[rev-vdW-DF2] the reaction Ta(CH3)2* + H* → Ta(CH3)* + CH4* on N-terminated ε-TaN(10-11) (remark: this method missed its lab check; the saddle is only one stage's, and another may be higher; DFT didn't follow the whole path): activation energy E_a (reference: reactants adsorbed separately) = 1.85 eV
[HSE06-D3(BJ)//r²SCAN+rVV10] hydroxylated m-ZrO₂(1̄11) with 4.5 × 10¹⁴ bridging OH/cm², reaction HfCp2Cl2 → Hf(C5H5)2Cl* + Cl* (HfCp2Cl2 = dichlorobis(cyclopentadienyl)hafnium), 1.33 nm² cell (remark: r2SCAN+rVV10 missed its lab check on barriers; includes a rearrangement of the surface): activation energy from the adsorbed state = 0.18 eV
[rev-vdW-DF2] decomposition of adsorbed Rh(CH₂CHCH₂)(CH₂CHCH) to adsorbed Rh(CH₂CHCH₂) and adsorbed CH₂CHCH on Al/Rh-terminated RhAl(110) (remark: this method missed its lab check; no saddle, as the path falls straight to the products): activation energy along the proposed path, from the adsorbed reactant = 1.14 eV
[B2GP-PLYP-D3(BJ)//ωB97X-D3(BJ)] the gas-phase dissociative ionization e⁻ + CoBr2 → CoBr + Br⁺ + 2 e⁻ (remark: not checked against measurements; spin-contaminated; an electronic state is unsure): thermochemical reaction threshold ΔE(0 K) = 15.72 eV
[HSE] α-quartz silicon dioxide (P3₂21), Al_Si defect, in its lowest form at each charge (remark: the supercell may bias an open shell's anisotropy; not checked against measurements): slope of defect formation energy vs. (001) biaxial tensile strain, charge state +1, Fermi level at VBM = -31 meV/%, rate of change of the formation energy with uniaxial-stress tensile strain along [100], q = +1, Fermi energy at the valence band edge, lowest value over orientations = -27 meV/%, formation energy change per unit tensile strain under [100] uniaxial stress, highest value over orientations, q = +1, E_F at the valence band maximum = 10 meV/%
[r²SCAN+rVV10] clean (110) facet of W, reaction Hf(MeCp)2Me2 → HfC13H15* + H* + H* + CH3* (in which further bonds part too; Hf(MeCp)2Me2 = dimethylbis(methylcyclopentadienyl)hafnium), 1.13 nm² cell (remark: this method missed its lab check on barriers; a higher saddle may lie on the way; crowded by its periodic images; other bonds change too): TS energy relative to separated reactants = -2.59 eV
[r²SCAN + Landauer transport] Σ35 (513)[11-2] symmetric tilt grain boundary in CsCl-type IrAl (remark: this method missed its lab check on pure metals' clean boundaries; may not be converged): area-specific resistance = 8.18 fΩ m², R̄ = 71.8 %, area-normalized Landauer conductance = 0.08783 ×10¹⁵ S/m²
[B2GP-PLYP-D3(BJ)//ωB97X-D3(BJ)] gas-phase ion-pair formation e⁻ + BMe(PH3) → B(PH3)⁺ + CH3⁻ + e⁻ (remark: not checked against measurements; a ground state's spin is unsure): thermochemical reaction threshold ΔE(0 K) = 10.51 eV
[PBEsol ΔSCF on r²SCAN+rVV10 geometries] bare Mo(110), C atom (bonded to 3 H and C) of intact adsorbed BuNH2, coverage 0.89 per nm² (remark: its lab check passed, but had no case like this; the hole is probably overscreened in this small cell): C 1s core-level binding energy relative to E_F (calibrated against one experimental peak) = 284.85 eV
[RPBE on rescaled rev-vdW-DF2 geometries] B outdiffusion at θ-CuAl₂(001) (Al termination), 1.4 B atoms/nm², from its most stable site 2.15 to 4.3 Å deep to that up to 2.15 Å deep (remark: not checked against measurements): overall electronic energy barrier (w/o ZPVE) = 0.57 eV
[r²SCAN-D4//ωB97X-D3(BJ)] gas-phase dissociative electron attachment e⁻ + GaMe(OMe)2 → GaMe(OMe) + OCH3⁻ (remark: not checked against measurements): thermochemical reaction threshold ΔE(0 K) = 2.21 eV
[a collision-limit estimate on r²SCAN-D4//PBE0-D3(BJ)] the gas-phase reaction W(CO)5(PH3) → W(CO)5 + PH3 (remark: not checked against measurements): log10 of an upper bound on the high-pressure rate constant in s⁻¹ at 200 °C = 0.5, log10 of an upper bound on the high-pressure rate constant in s⁻¹ at 300 °C = 3.6, log10 of an upper bound on the high-pressure rate constant in s⁻¹ at 400 °C = 5.8
[RPBE on rescaled r²SCAN geometries] hexagonal ruthenium metal (Ru) (P6₃/mmc), unsupported 1.76-nm-thick nanosheet with (112̄0) faces, made, 13 atomic layers (remark: not checked against measurements): E − E_bulk per atom at 0 K = 0.305 eV per atom, effective surface energy γ_eff at 0 K (excess energy per nominal area) = 3.12 J/m²
[HSE06 on r²SCAN geometries] a-InGaZnO (In:Ga:Zn = 5:1:3), O atom (bonded to 4 In; 3.32 Å from the defect) at interstitial H (charge -1; as a hydroxyl; nearest metals Zn at 2.4 Å, In at 2.5 Å, In at 2.6 Å, In at 2.9 Å and In at 3.1 Å) (remark: such values missed their lab check; a learned potential made the glass; it may ionize in a larger cell; metals trap two of the electrons, and in HSE06 such forms are almost never as stable as charge +1; includes a lasting rearrangement of the glass): ¹⁷O quadrupolar coupling constant C_Q = -2.70 MHz
[r²SCAN+rVV10] monolayer WS2 on a polar monolayer of CuBiP2S6, 2×2 on 1×1 cells, the polar layer strained to fit, the polar layer's dipole away from WS2, which lies on its side without the Cu (remark: not checked against measurements): interlayer binding energy E_b = 15.85 meV Å⁻², interlayer distance between facing atomic planes = 3.320 Å, electrostatic potential difference (top vacuum minus bottom vacuum) = -0.309 V, net electron transfer from the polar layer into WS₂ = 0.97 ×10¹² cm⁻²
[HSE] Ni-for-Pt substitution in a freestanding 1T-phase PtS₂ monolayer (remark: such sites, shapes and spins missed their lab check): separation between the Ni atom and its closest neighbour, S, for q = +1 = 2.28 Å, net Bader charge of Ni in the +1 charge state = 0.72 e, net spin magnetic moment (q = 0) = 0.0 Bohr magnetons, separation between the Ni atom and its closest neighbour, S, for q = 0 = 2.28 Å, net Bader charge of Ni in the 0 charge state = 0.73 e, net spin magnetic moment (q = -1) = 1 Bohr magnetons
[r²SCAN+rVV10] hexagonal wurtzite Al₀.₇₅Sc₀.₂₅N having Mg on 18.8% of its cation sites and compensating vacancies on 6.25% of its N sites, stress-free, one quasi-random Al27Sc12Mg9N45 cell, single domain (remark: this method missed its lab check): substrate-clamped piezoelectric response d33,f along c = 48.68 pm/V
[PBEsol on r²SCAN geometries] cubic boron nitride (BN) (F4̄3m), Y_B at the ISF on the (111) plane, charge 0 (remark: not checked against measurements): segregation energy at the site closest to the fault plane (negative = bound) = -0.918 eV
[r²SCAN] O vacancy near the interface of monoclinic HfO₂(001) on amorphous SiO₂, 2.6 Å into the monoclinic HfO2 from interface 2, at a site bonded to 4 Hf, Fermi level at the VBM of monoclinic HfO2, against O2 molecules (remark: one site in one model; not checked against measurements): formation energy (q = +2) = 0.30 eV, formation energy (q = +1) = 3.37 eV, formation energy (q = 0) = 6.68 eV
[CCSD(T)//ωB97X-D3(BJ)] electron-impact fragmentation of SnH(NH₂) gas into the cation Sn(NH₂)⁺ and the atomic anion H⁻ (remark: not checked against measurements): thermochemical reaction threshold ΔE(0 K) = 8.59 eV
[HSE06 ΔSCF on r²SCAN geometries] monoclinic HfO2 (P21/c), C on O's site next to Si on Hf's site, charge -2, on the O site with 4 Hf at 2.14 to 2.25 Å, atom: Hf with 6 O at 2.05 to 2.27 Å and 1 C at 2.27 Å, 2.3 Å from the defect (remark: such values missed their lab check, which had only other elements; the frozen core may make Hf's shifts 10 to 20% too large): Hf 4f binding energy shift with respect to the pristine bulk = -1.30 eV
[ωB97M-V//r²SCAN+rVV10] clean β-Ga₂O₃(010), reaction Ga(acnac)2* + Hacnac(g) → Ga(acnac)3* + H* (on O) (acnac = 4-iminopent-2-en-2-olate) at a top Ga atom (originally bonded to 3 O), 1.37 nm² cell (remark: not checked against measurements; a state may be metastable; crowded by its periodic images; the surface is metastable, as it has a lower form): ΔE of ligand uptake = -1.26 eV
[ωB97M(2)//PBE0-D3(BJ)] the gas-phase reaction GaMe2(OtBu) → GaMe2(OH) + Me2C=CH2 (remark: not checked against measurements): ΔH_298K for the reaction = 59.6 kJ/mol
[RPBE on rescaled r²SCAN geometries] cubic titanium mononitride (TiN) (Fm3̄m), unsupported 2.99-nm-thick nanosheet with (110) faces, made, 20 atomic layers, 300 K, current along [1-10] (remark: not checked against measurements): conductance per unit width in the ballistic limit = 31.3 G₀/nm, ballistic electrical conductance divided by cross-section area = 0.802 ×10¹⁵ S/m², ballistic conductance per unit area normalised by its bulk value = 0.652, CRTA conductivity divided by the bulk value at identical τ = 0.461
[transition-state theory on r²SCAN+rVV10] lone copper adatom at a close-packed step on Cu(100) whose edge has silicon in every second site (remark: this method missed its lab check on barriers; the added element's arrangement is assumed): hop-over (roll-over) step-descent rate per path at 25 °C = 22 s⁻¹, hop-over (roll-over) step-descent rate per path at 100 °C = 4100 s⁻¹, hop-over (roll-over) step-descent rate per path at 250 °C = 1.5e+06 s⁻¹, hop-over (roll-over) step-descent rate per path at 400 °C = 4.1e+07 s⁻¹
[ωB97M-V//ωB97X-D3(BJ)] gas-phase formation of Zn(CH₃)I and CH₄ from Zn(CH₃)₂ and HI by protonolysis: 298 K reaction enthalpy = -173.5 kJ/mol, ΔG_rxn (100 °C, 1 bar) = -168.1 kJ/mol, ΔG_rxn (200 °C, 1 bar) = -166.6 kJ/mol, ΔG_rxn (300 °C, 1 bar) = -164.8 kJ/mol, ΔG_rxn (400 °C, 1 bar) = -162.9 kJ/mol
[PBE0-D3(BJ)//ωB97X-D3(BJ)] gaseous ZrCp(NMe2), name: (cyclopentadienyl)(dimethylamido)zirconium (remark: not checked against measurements; a ground state's spin is unsure): EA_ad = 0.36 eV, vertical electron detachment energy of the anion = 0.37 eV
[HSE06 on r²SCAN geometries] amorphous Ga-Zn oxide (Ga:Zn = 1:1), Zn atom (neighbours O at 1.92, 1.94 and 2.04 Å; H at 1.84 Å; nearest metal Ga at 2.89 Å; 1.84 Å from the defect) at an O vacancy holding one H (charge 0; as H on metal; the missing O was bonded to 2 Ga and 2 Zn; nearest metals Ga at 1.6 Å, Ga at 1.7 Å, Zn at 2.1 Å, Zn at 2.4 Å and Zn at 2.9 Å) (remark: not checked against measurements; a learned potential made the glass; the isotropic part lacks core polarization; this form is never the stable one in HSE06): isotropic value of the ⁶⁷Zn hyperfine A tensor = 37.2 MHz, ⁶⁷Zn HFC tensor principal value of least magnitude = 33.7 MHz, zinc-67 principal hyperfine parameter A of intermediate magnitude = 34.5 MHz, ⁶⁷Zn HFC tensor principal value of greatest magnitude = 43.2 MHz
[r²SCAN+rVV10] SiH2(NEt2)2 adsorbed on Si(100)-(2×1), with one H on each dimer atom, coverage 0.42 per nm², intact: shortest nonbonded Si···H distance between adsorbate Si and surface H = 2.70 Å
[ωB97X-D3(BJ)] gaseous NbOF⁻, quartet, anion of: fluorooxoniobium (remark: a ground state's spin is unsure): ZPE = 0.100 eV
[transition-state theory with Eckart tunneling on ωB97M-V//ωB97X-D3(BJ)] gas-phase protolysis WH2Cp2 + HCOOH → WH(HCOO)Cp2 + H2 (remark: this method missed its lab check on rates): base-10 logarithm of the high-pressure-limit probability of reaction per collision at 100 °C = -25.3, base-10 logarithm of the high-pressure-limit probability of reaction per collision at 200 °C = -21.0, base-10 logarithm of the high-pressure-limit probability of reaction per collision at 300 °C = -18.1, base-10 logarithm of the high-pressure-limit probability of reaction per collision at 400 °C = -16.0
[LAK on r²SCAN geometries] amorphous In-Ga-Zn oxide (In:Ga:Zn = 3:1:2), O atom (bonded to 4 In; 3.84 Å from the defect) at interstitial H (charge -1; as H on metal; nearest metals Zn at 1.6 Å, Zn at 1.7 Å, Ga at 3.1 Å, In at 3.3 Å and In at 3.3 Å) (remark: such values missed their lab check; a learned potential made the glass; usually not the lowest form at this charge; the sign means little, as η is near 1): ¹⁷O quadrupolar coupling constant C_Q = 1.89 MHz